Relaxed structures from a DFT study of P on Si's site next to S on C's site in SiC (P63mc); 4H polytype, on the Si site with 4 C at 1.88 to 1.89 Å and the C site with 4 Si at 1.88 to 1.90 Å

They can include metastable forms, forms that only their symmetry keeps from distorting, and reference structures, such as a clean host or a free molecule. Many lattices were held, and may come from another functional. Learned potentials proposed many of the starting structures, and made any amorphous part.

A supercell with the defect (79 C, 1 P, 1 S and 79 Si atoms, charge +1), relaxed in r2SCAN:
160
Lattice="-6.1558 10.6622 0 7.6948 -2.6655 -10.0772 -12.3116 -5.3311 0" pbc="T T T"
Si 0.002 -5.341 -10.069
Si 7.676 -2.661 -10.076
Si -3.075 -0.02 -10.073
Si 0.025 -0.03 -10.073
Si -7.735 2.653 -10.075
Si 1.573 2.658 -10.072
Si -0.003 5.324 -10.066
Si 3.065 5.328 -10.075
Si 1.573 -2.64 -10.045
Si 4.595 -2.626 -10.049
Si -4.81 2.534 -10.004
Si -1.346 2.537 -10.003
P -3.077 6.084 -9.8
C -6.151 -5.319 -8.191
C -3.074 -5.331 -8.193
C -7.696 -2.664 -8.191
C -4.616 -2.662 -8.193
C -1.541 -2.665 -8.191
C 1.513 -2.636 -8.159
C 4.644 -2.634 -8.162
C -9.239 0 -8.187
C -6.165 -0.007 -8.19
C -3.077 -0.003 -8.192
C 0.001 0.005 -8.184
C 3.077 0.006 -8.187
C -4.635 2.647 -8.169
C -10.772 2.666 -8.19
C -7.701 2.661 -8.189
C -1.523 2.651 -8.168
C 1.543 2.667 -8.184
C -6.151 5.334 -8.193
C -3.076 5.334 -8.157
C -0.004 5.334 -8.188
Si -4.618 -6.219 -7.568
Si -3.077 -3.553 -7.569
Si -6.156 -3.548 -7.567
Si -0.005 -3.542 -7.551
Si -7.703 -0.893 -7.555
Si -4.62 -0.889 -7.565
Si -1.536 -0.892 -7.556
Si 4.623 -0.872 -7.554
Si -9.242 1.776 -7.556
Si -3.077 1.761 -7.552
Si 3.082 1.778 -7.553
Si -7.694 4.439 -7.566
Si -4.628 4.44 -7.562
Si -1.528 4.44 -7.558
Si 1.539 4.443 -7.553
Si -3.078 7.16 -7.57
Si 1.535 -0.875 -7.541
Si -6.182 1.759 -7.535
Si 0.023 1.765 -7.531
Si 0.002 7.122 -7.549
C -7.705 -6.214 -5.665
C -9.235 -3.551 -5.659
C -3.077 -3.553 -5.674
C -6.157 -3.55 -5.671
C -10.775 -0.887 -5.66
C -7.697 -0.888 -5.661
C -4.617 -0.877 -5.674
C -1.54 -0.887 -5.662
C 1.535 -0.879 -5.651
C -12.314 1.779 -5.657
C -9.236 1.777 -5.661
C -6.159 1.774 -5.655
C -3.078 1.779 -5.666
C -10.774 4.442 -5.672
C -7.685 4.436 -5.676
C -4.613 4.447 -5.677
C -1.544 4.447 -5.671
C -6.159 7.109 -5.658
C -3.082 7.126 -5.659
C 0.001 1.779 -5.649
Si -6.169 -5.336 -5.076
Si -4.616 -2.65 -5.08
Si -9.22 5.323 -5.08
Si -10.77 -2.662 -5.032
Si -7.696 -2.664 -5.042
Si -1.539 -2.665 -5.042
Si -9.235 0 -5.036
Si -6.158 -0.001 -5.036
Si -3.076 0.002 -5.039
Si -0.002 0.002 -5.029
Si 3.073 0.005 -5.035
Si -10.774 2.664 -5.041
Si -7.696 2.663 -5.038
Si -4.615 2.67 -5.044
Si -1.54 2.671 -5.037
Si -6.152 5.333 -5.046
Si -3.079 5.347 -5.047
Si -0.001 5.334 -5.039
Si -4.618 8.003 -5.036
Si -1.545 8.001 -5.04
C -4.616 -2.659 -3.184
C -12.313 -0.001 -3.151
C -13.855 2.665 -3.15
C -7.69 2.662 -3.152
C -4.615 2.672 -3.163
C -1.54 2.668 -3.152
C -12.329 5.318 -3.179
C -9.214 5.316 -3.184
C -6.153 5.328 -3.156
C -3.08 5.333 -3.158
C -9.238 -5.333 -3.147
C -10.771 -2.666 -3.146
C -7.692 -2.669 -3.147
C -9.231 -0.002 -3.148
C -6.151 -0.006 -3.148
C -3.081 -0.002 -3.15
C -0.006 0 -3.144
C -10.772 2.664 -3.146
C -7.699 7.994 -3.148
C -4.625 7.998 -3.146
Si -10.77 6.205 -2.757
Si -10.779 -4.443 -2.518
Si -7.705 -4.446 -2.529
Si -12.311 -1.777 -2.519
Si -9.232 -1.778 -2.518
Si -6.152 -1.782 -2.532
Si -3.08 -1.779 -2.532
Si -13.853 0.884 -2.524
Si -10.771 0.881 -2.519
Si -7.689 0.884 -2.512
Si -4.616 0.901 -2.524
Si -1.542 0.893 -2.511
Si -12.317 3.539 -2.529
Si -9.226 3.539 -2.529
Si -15.396 3.55 -2.52
Si -6.151 3.552 -2.523
Si -3.077 3.558 -2.523
Si -7.682 6.217 -2.532
Si -4.614 6.221 -2.523
Si -6.16 8.887 -2.516
C -10.786 -4.445 -0.624
C -12.303 -1.774 -0.626
C -9.218 -1.783 -0.625
C -6.169 -1.766 -0.632
C -13.852 0.873 -0.629
C -10.766 0.881 -0.626
C -7.684 0.884 -0.62
C -4.616 0.931 -0.644
C -1.542 0.905 -0.621
C -15.401 3.546 -0.625
C -12.332 3.51 -0.627
C -9.215 3.515 -0.629
C -6.152 3.557 -0.625
C -3.073 3.56 -0.627
C -13.88 6.204 -0.625
C -7.666 6.21 -0.627
C -4.608 6.221 -0.627
S -10.77 6.268 -0.605
C -9.219 8.904 -0.63
C -6.174 8.884 -0.622
Si -13.846 -2.657 -0.003
Si -10.77 -2.666 -0.003
Si -12.307 -0.004 -0.004
Si -9.22 -0.002 0
Si -13.88 2.629 0
Si -4.61 2.68 -0.003
Si -3.075 5.326 -0.001
